In experiments on MoO3 (Pnma), the ionisation energy is 9.5 eV and the electron affinity is 6.4 eV. When the (001) surface of MoO3-II (P21/m) is calculated with band alignment in G0W0 (on r2SCAN's bands), the G0W0 ionization potential is 9.69 eV and the one-shot GW electron affinity at the most stable facet is 6.02 eV.

When the (110) facet of chalcopyrite MgSnAs₂ is calculated with band alignment in G0W0 (on r2SCAN's bands), the G0W0 ionization potential is 5.97 eV and the one-shot GW electron affinity at the most stable facet is 4.61 eV.

We ran G0W0@r2SCAN, with the vacuum from r2SCAN on the (001) facet of CaFe2O4-type SrY₂O₄ (atoms: as cut) and found that its G0W0 ionization potential is 7.88 eV and its EA (G0W0) is 1.81 eV.

We ran band alignment in G0W0 (on r2SCAN's bands) on the (0001) facet of Nb₃SeI₃Br₄ (P3m1, #156) (remark: from the mean of two unlike faces) and found that its G0W0 ionization potential is 6.10 eV and its one-shot GW electron affinity at the most stable facet is 4.67 eV.

When the (110) facet of BiO₂ (C2/c, #15) (atoms: as cut, against: InP) is calculated with band alignment in G0W0 (on r2SCAN's bands), the G0W0 ionization potential is 6.49 eV, the EA (G0W0) is 4.34 eV, the conduction-band discontinuity ΔEC with respect to InP (one-shot GW) is 0.20 eV, the G0W0 hole injection barrier from InP is 0.50 eV and the limiting energy barrier from InP calculated with one-shot GW is 0.20 eV.

We ran band alignment in G0W0 (on r2SCAN's bands) on the (11-20) surface of Hg3(BO3)2 (R-3c) (atoms: as cut) and found that its G0W0 ionization potential is 7.08 eV and its EA (G0W0) is 2.47 eV.

We ran band alignment in G0W0 (on r2SCAN's bands) on the (011) facet of SbTeS₂ (P1, #1) (remark: a learned potential puts a cut that couldn't be used 0.09 J/m² lower) and found that its G0W0 ionization potential is 5.56 eV and its one-shot GW electron affinity at the most stable facet is 4.34 eV.

When the (010) facet of CsBiHgTe₃ (Cmcm, #63) is calculated with band alignment in G0W0 (on r2SCAN's bands) (remark: about 1.6 eV more on a face of like energy), the G0W0 ionization potential is 3.79 eV, the EA (G0W0) is 2.57 eV and the OER overpotential χ(O₂) supplied by the G₀W₀ valence band edge at pH 7 is -1.47 eV.

When the (100) facet of orthorhombic LaInO₃ is calculated with band alignment in G0W0 (on r2SCAN's bands) (remark: about 0.4 eV less on a face of like energy), the G0W0 ionization potential is 7.20 eV, the EA (G0W0) is 2.43 eV and the OER overpotential χ(O₂) supplied by the G₀W₀ valence band edge at pH 7 is 1.94 eV.

When the (010) facet of orthorhombic BiVO₄ is calculated with band alignment in G0W0 (on r2SCAN's bands), the G0W0 ionization potential is 8.35 eV and the one-shot GW electron affinity at the most stable facet is 4.41 eV.

When the (100) facet of BaLu₂Te₄ (Pnma, #62) is calculated with band alignment in G0W0 (on r2SCAN's bands), the G0W0 ionization potential is 4.94 eV and the one-shot GW electron affinity at the most stable facet is 3.14 eV.

When the (010) facet of BiGaSe₃ (Ama2, #40) is calculated with band alignment in G0W0 (on r2SCAN's bands), the G0W0 ionization potential is 6.69 eV and the one-shot GW electron affinity at the most stable facet is 4.66 eV.

We ran band alignment in G0W0 (on r2SCAN's bands) on the (110) surface of MgHgSe2 (I-42d) and found that its G0W0 ionization potential is 6.95 eV and its EA (G0W0) is 4.93 eV.

We ran band alignment in G0W0 (on r2SCAN's bands) on the (101̄4) facet of LiBiS₂ (R3̄m, #166) and found that its G0W0 ionization potential is 5.51 eV and its one-shot GW electron affinity at the most stable facet is 3.33 eV.

When the (001) facet of K₄ThO₄ (C2/m, #12) is calculated with band alignment in G0W0 (on r2SCAN's bands), the G0W0 ionization potential is 2.98 eV and the EA (G0W0) is -0.33 eV.

When the (100) facet of ErGaF₆ (Fm3̄m, #225) is calculated with band alignment in G0W0 (on r2SCAN's bands) (remark: about 1.3 eV less on a face of like energy; 4f levels left out), the G0W0 ionization potential is 14.53 eV and the one-shot GW electron affinity at the most stable facet is 2.94 eV.

We ran band alignment in G0W0 (on r2SCAN's bands) on the (100) surface of MgZn2S3 (Cmc21) and found that its G0W0 ionization potential is 7.77 eV, its G0W0 driving force for photocatalytic hydrogen evolution at pH 7 is 0.64 eV, its OER overpotential χ(O₂) supplied by the G₀W₀ valence band edge at pH 7 is 2.52 eV and its limiting driving force for water splitting at pH 7 on the most stable surface (G0W0) is 0.64 eV.

When the (001) facet of NaSrSnNbO₆ (P2₁, #4) is calculated with band alignment in G0W0 (on r2SCAN's bands), the G0W0 ionization potential is 7.11 eV and the one-shot GW electron affinity at the most stable facet is 1.58 eV.

We ran band alignment in G0W0 (on r2SCAN's bands) on the (001) surface of SrSiO3 (P-1) and found that its G0W0 ionization potential is 7.88 eV and its one-shot GW electron affinity at the most stable facet is 0.26 eV.

When the (112̄0) facet of Ge₃TeS₂ (P3m1, #156) is calculated with band alignment in G0W0 (on r2SCAN's bands) (remark: a learned potential puts a cut that couldn't be used 0.12 J/m² lower), the G0W0 ionization potential is 5.12 eV, the EA (G0W0) is 4.41 eV, the Ev(GaAs) − Ev (G0W0, lowest-energy facet) is -0.61 eV, the limiting energy barrier from GaAs calculated with one-shot GW is -0.61 eV and the ΔEc relative to GaAs (G0W0, most stable surface) is -0.24 eV.

We ran band alignment in G0W0 (on r2SCAN's bands) on the (001) facet of Bi₂AsS₂ (C2/m, #12) and found that its G0W0 ionization potential is 5.59 eV and its EA (G0W0) is 4.83 eV.

When the (011) surface of Sc2TeS2 (Immm) is calculated with band alignment in G0W0 (on r2SCAN's bands), the G0W0 ionization potential is 6.31 eV and the one-shot GW electron affinity at the most stable facet is 4.30 eV.

We ran band alignment in G0W0 (on r2SCAN's bands) on the (010) facet of TlAsO₂ (Cc, #9) (remark: a learned potential puts a cut that couldn't be used 0.06 J/m² lower) and found that its G0W0 ionization potential is 6.55 eV, its EA (G0W0) is 2.77 eV, its Ev(GaAs) − Ev (G0W0, lowest-energy facet) is 0.81 eV, its limiting energy barrier from GaAs calculated with one-shot GW is 0.81 eV and its ΔEc relative to GaAs (G0W0, most stable surface) is 1.39 eV.

We ran band alignment in G0W0 (on r2SCAN's bands) on the (001) facet of orthorhombic ZnAs (remark: about 0.4 eV less on a face of like energy) and found that its G0W0 ionization potential is 5.16 eV and its EA (G0W0) is 4.28 eV.

We ran band alignment in G0W0 (on r2SCAN's bands) on the (102) facet of Ga₄GeSb₂Te (I4̄2m, #121) and found that its G0W0 ionization potential is 5.25 eV, its EA (G0W0) is 4.35 eV, its Ev(CdTe) − Ev (G0W0, lowest-energy facet) is -1.04 eV, its limiting energy barrier from CdTe calculated with one-shot GW is -1.04 eV and its ΔEc relative to CdTe (G0W0, most stable surface) is 0.14 eV.

When the (110) facet of CaCdSiSe₄ (Ama2, #40) is calculated with band alignment in G0W0 (on r2SCAN's bands), the G0W0 ionization potential is 6.93 eV, the EA (G0W0) is 3.59 eV, the G0W0 driving force for photocatalytic hydrogen evolution at pH 7 is 0.44 eV, the OER overpotential χ(O₂) supplied by the G₀W₀ valence band edge at pH 7 is 1.68 eV and the limiting driving force for water splitting at pH 7 on the most stable surface (G0W0) is 0.44 eV.

We ran band alignment in G0W0 (on r2SCAN's bands) on the (110) facet of MgAs₂ (I4₁22, #98) and found that its G0W0 ionization potential is 5.29 eV and its one-shot GW electron affinity at the most stable facet is 3.57 eV.

When the (100) facet of LiTl₃O₂ (C2/m, #12) is calculated with band alignment in G0W0 (on r2SCAN's bands) (remark: about 0.5 eV more on a face of like energy), the G0W0 ionization potential is 5.36 eV, the EA (G0W0) is 3.93 eV and the Ev(GaAs) − Ev (G0W0, lowest-energy facet) is -0.38 eV.

When the (132) facet of ordered Cd₀.₂Zn₀.₈S (I4̄, #82) is calculated with band alignment in G0W0 (on r2SCAN's bands), the G0W0 ionization potential is 7.32 eV.

We ran band alignment in G0W0 (on r2SCAN's bands) on the (10-14) surface of Li2SrSiO4 (P3121) and found that its G0W0 ionization potential is 8.04 eV and its EA (G0W0) is 0.17 eV.

We ran band alignment in G0W0 (on r2SCAN's bands) on the (310) surface of Bi2GeO5 (Cmc21) and found that its G0W0 ionization potential is 7.75 eV, its EA (G0W0) is 3.65 eV, its Ev(GaAs) − Ev (G0W0, lowest-energy facet) is 2.01 eV, its limiting energy barrier from GaAs calculated with one-shot GW is 0.51 eV and its ΔEc relative to GaAs (G0W0, most stable surface) is 0.51 eV.

When the (010) facet of InAl₂P₃ (Cc, #9) is calculated with band alignment in G0W0 (on r2SCAN's bands), the G0W0 ionization potential is 6.48 eV and the one-shot GW electron affinity at the most stable facet is 3.90 eV.